With r2SCAN, we obtain for TiNbCu4Al2 (space group Pmm2) a density of states within about 0.2 eV of the Fermi level of 0.679 states/eV per atom.
With rev-vdW-DF2, we obtain for PdAgO2 (space group Pmmm) a density of states within about 0.2 eV of the Fermi level of 0.444 states/eV per atom and a mean Fermi velocity of 3.205 10⁵ m/s.
Calculations on BaCu2 (space group Fd-3m) (using the BaPd2 cell parameters) with PBEsol yield a density of states within about 0.2 eV of the Fermi level of 0.365 states/eV per atom, a Drude plasma energy (mean over directions) of 2.632 eV and a resistivity times mean free path, ρλ (mean over directions) of 29.69 10⁻¹⁶ Ω m².
Calculations on NaZr2BiTe2 (space group R-3m) with BLYP yield a density of states within about 0.2 eV of the Fermi level of 0.445 states/eV per atom.
Calculations on YPd2Sn (space group Fm-3m) with BEEF-vdW yield a density of states within about 0.2 eV of the Fermi level of 0.529 states/eV per atom and a mean Fermi velocity of 5.069 10⁵ m/s.
With TM, we obtain for D022 TaPd3 ((001) in-plane biaxial strain of +3%) a density of states within about 0.2 eV of the Fermi level of 0.391 states/eV per atom, a mean Fermi velocity of 4.988 10⁵ m/s, an energy relative to the unstrained cell of 25.10 meV/atom and a mean in-plane stress, positive in tension of 8.257 GPa.
Calculations on Hf4PtPd (space group P4/mmm) (uniaxial strain ε = -2.4% along [001]) with HSE06 yield a density of states within about 0.2 eV of the Fermi level of 0.438 states/eV per atom, an energy relative to the unstrained cell of 2.972 meV/atom and a uniaxial stress, positive in tension of -2.004 GPa.
Calculations on Si4GeC3 (space group P-43m) ((001) in-plane biaxial strain of -1.6%) with r2SCAN yield a density of states within about 0.2 eV of the Fermi level of 0.117 states/eV per atom, an energy relative to the unstrained cell of 6.790 meV/atom and a mean in-plane stress, positive in tension of -5.456 GPa.
With PBEsol, we obtain for Ba2AuCu (space group Amm2) (using the Ca2AuCu cell parameters) a density of states within about 0.2 eV of the Fermi level of 0.816 states/eV per atom, a mean Fermi velocity of 3.916 10⁵ m/s, a Drude plasma energy (mean over directions) of 4.207 eV and a resistivity times mean free path, ρλ (mean over directions) of 12.96 10⁻¹⁶ Ω m².
With HSE06, we obtain for NiGeSb (space group R-3m) a density of states within about 0.2 eV of the Fermi level of 0.270 states/eV per atom.
With MGGAC, we obtain for GaY2BP4 (space group Pm) a density of states within about 0.2 eV of the Fermi level of 0.134 states/eV per atom.
Calculations on Ta4GaC2As (space group P-6m2) with PBEsol yield a density of states within about 0.2 eV of the Fermi level of 0.313 states/eV per atom, a shear modulus (Hill average) of 125.2 GPa, a Young's modulus (Hill average) of 315.9 GPa, an elastic constant C11 of 356.2 GPa, an elastic constant C12 of 115.2 GPa and an elastic constant C13 of 179.0 GPa.
With SG4, we obtain for ScNiGe (space group P6_3mc) (using the ScNiSn cell parameters) a density of states within about 0.2 eV of the Fermi level of 0.741 states/eV per atom.
With HSE12s+SOC, we obtain for Sc2HfCu (space group P4/mmm) (uniaxial strain ε = +1% along [001]) a density of states within about 0.2 eV of the Fermi level of 0.919 states/eV per atom, a mean Fermi velocity of 2.776 10⁵ m/s, an energy relative to the unstrained cell of 0.809 meV/atom and a uniaxial stress, positive in tension of 1.049 GPa.
Calculations on TiPt2S3Se3 (space group P3m1) (-3% biaxial strain in the (0001) plane) with TM yield a density of states within about 0.2 eV of the Fermi level of 0.096 states/eV per atom.
Calculations on TaAgCo2 (space group P4/mmm) (using the TaAgAl2 cell parameters) with WC yield a density of states within about 0.2 eV of the Fermi level of 0.974 states/eV per atom and a mean Fermi velocity of 3.771 10⁵ m/s.
With AM05, we obtain for Pd5InP (space group P4/mmm) (using the Ni5InP cell parameters) a density of states within about 0.2 eV of the Fermi level of 0.102 states/eV per atom.
With PBEsol, we obtain for PtAu3 (space group Pmm2) a density of states within about 0.2 eV of the Fermi level of 0.432 states/eV per atom, a mean Fermi velocity of 7.433 10⁵ m/s, a Drude plasma energy (mean over directions) of 6.591 eV and a resistivity times mean free path, ρλ (mean over directions) of 9.439 10⁻¹⁶ Ω m².
With BEEF-vdW, we obtain for MoNbRuCu (space group P2/m) a density of states within about 0.2 eV of the Fermi level of 0.768 states/eV per atom and a mean Fermi velocity of 4.299 10⁵ m/s.
Calculations on Y3ScCu4 (space group P4/mmm) (using the Y3ScIr4 cell parameters) with LDA yield a density of states within about 0.2 eV of the Fermi level of 0.663 states/eV per atom.
With r2SCAN, we obtain for NbNiIrPt (space group Pmmm) a density of states within about 0.2 eV of the Fermi level of 0.359 states/eV per atom and a mean Fermi velocity of 3.660 10⁵ m/s.
Calculations on Ti2SnN (space group P63/mmc) with r2SCAN+SOC yield a density of states within about 0.2 eV of the Fermi level of 0.718 states/eV per atom.
With BEEF-vdW, we obtain for Pd2AgZn (space group Fm-3m) (external pressure of 12 GPa) a density of states within about 0.2 eV of the Fermi level of 0.190 states/eV per atom and a mean Fermi velocity of 9.382 10⁵ m/s.
With LDA, we obtain for VWSe2Te2 (space group P3m1) a density of states within about 0.2 eV of the Fermi level of 0.443 states/eV per atom, a spin polarisation near the Fermi level of -10.48 % and a largest spin moment on one atom of 0.540 μB.
With r2SCAN, we obtain for Ca2Au4ZnGaIn2 (space group C222) a density of states within about 0.2 eV of the Fermi level of 0.447 states/eV per atom.
Calculations on Zr2TaC2 (space group C2/c) (on the lattice of Ti2TaC2) with PBEsol yield a density of states within about 0.2 eV of the Fermi level of 0.424 states/eV per atom.
Calculations on HfZrSe3Te (space group P3m1) (-2.25% strain along the [1-100] axis, no transverse cell relaxation) with HSE06+D3(BJ) yield a density of states within about 0.2 eV of the Fermi level of 0.137 states/eV per atom, an energy relative to the unstrained cell of 4.798 meV/atom and a uniaxial stress, positive in tension of -2.800 GPa.
Calculations on cubic Heusler MnNi2Ga with r2SCAN+rVV10 yield a density of states within about 0.2 eV of the Fermi level of 0.700 states/eV per atom, a mean Fermi velocity of 4.128 10⁵ m/s, a spin polarisation near the Fermi level of -50.54 % and a largest spin moment on one atom of 3.733 μB. In the lab, it shows an ordered moment of 3.05 μB (for Mn, 220 K, powder neutron diffraction).
With LDA, we obtain for PtNi5 (space group Cmmm) a density of states within about 0.2 eV of the Fermi level of 1.742 states/eV per atom, a spin polarisation near the Fermi level of -68.88 % and a largest spin moment on one atom of 0.637 μB.
With optB86b-vdW, we obtain for Ni4MgSb (space group C2/m) (on the lattice of Ni4ZnSb) a density of states within about 0.2 eV of the Fermi level of 0.646 states/eV per atom.
With r2SCAN, we obtain for ZnZr3Ti2 (space group P4/mmm) (using the MgZr3Ti2 cell parameters) a density of states within about 0.2 eV of the Fermi level of 1.285 states/eV per atom, a Drude plasma energy (mean over directions) of 3.458 eV, a Drude plasma energy (in the basal plane) of 3.743 eV, a Drude plasma energy (along c) of 2.802 eV, a resistivity times mean free path, ρλ (mean over directions) of 13.49 10⁻¹⁶ Ω m² and a resistivity times mean free path, ρλ (in the basal plane) of 10.73 10⁻¹⁶ Ω m².
With r2SCAN+SOC, we obtain for CuAl2 (space group Cmcm) (using the RhAl2 cell parameters) a density of states within about 0.2 eV of the Fermi level of 0.358 states/eV per atom.